When the reaction O-H* + Si(nPr)(OMe)3 → O-Si(nPr)(OMe)2* + MeOH (Si(nPr)(OMe)3 = trimethoxy(propyl)silane) on SiOCH, modeled as methylated amorphous SiO2 with 2.8 Si-CH3 and 1.4 OH per nm² (1.45 nm² supercell) is calculated with r²SCAN+rVV10 (remark: not checked against measurements; one patch of a glass that a learned potential made; the slab may have a lower form), the ΔE_rxn (separated reactants → adsorbed products) is -1.01 eV, the overall reaction energy, separated reactants to separated products is -0.67 eV and the E_des of the gaseous product is 0.34 eV.

When BH2OC(CH3)(CHC(CH3)(O))(ads) → BHOC(CH3)(CHC(CH3)(O))(ads) + H(ads) on Co(0001) is calculated with RPBE//rev-vdW-DF2 (remark: not checked against measurements), the Δ_rE for separately adsorbed species is -0.35 eV.

When the reaction CHCCCH2CHCO* → CHCH2CCCH* + CO* on Rh(211) is calculated with rev-vdW-DF2 (remark: not checked against measurements), the Δ_rE for separately adsorbed species is -0.61 eV.

When the reaction [C4H9S]* + Hf(NMe2)4 → NMe2* + [C4H9S]Hf(NMe2)3 (Hf(NMe2)4 = tetrakis(dimethylamido)hafnium) at a full inhibitor layer of butanethiol (bound by BuSH + OH* → C4H9S* + H2O; 3.3 per nm²), less one molecule per cell, on amorphous HfO2 with 6.7×10¹⁴ OH/cm² (1.19 nm² supercell) is calculated with optB88-vdW//r²SCAN+rVV10 (remark: not checked against measurements; one patch of a glass that a learned potential made; other bonds change too), the overall reaction energy, separated reactants to separated products is 0.45 eV.

We ran rev-vdW-DF2 on the splitting of surface-bound MoNCl into surface-bound MoCl and one nitrogen adatom on the (001) face of beta-Mo2N terminated by molybdenum and nitrogen (remark: this method puts whole depositions too far uphill) and found that its Δ_rE for separately adsorbed species is 0.42 eV.

We ran r²SCAN+rVV10//rev-vdW-DF2 on the reaction RuF* → Ru* + F* on Ru(0001) precovered with 3.9 C per nm² (1.02 nm² cell) (remark: this method puts whole depositions too far uphill; the search may have missed a lower arrangement of the layer) and found that its Δ_rE for separately adsorbed species is 0.94 eV.

We ran rev-vdW-DF2 on SiClF2(ads) → SiF2(ads) + Cl(ads) on Si-terminated IrSi(011) (axes b < a < c) (remark: not checked against measurements) and found that its Δ_rE for separately adsorbed species is -0.53 eV.

When the conversion of adsorbed CH2 and adsorbed oxygen into adsorbed CH and adsorbed OH on Mo(321) is calculated with rev-vdW-DF2 (remark: not checked against measurements), the Δ_rE for separately adsorbed species is 0.09 eV.